HSE06 hybrid DFT predicts that Cu2ZrP2 (space group P-3m1) has a cell volume per atom of 16 Å3/atom.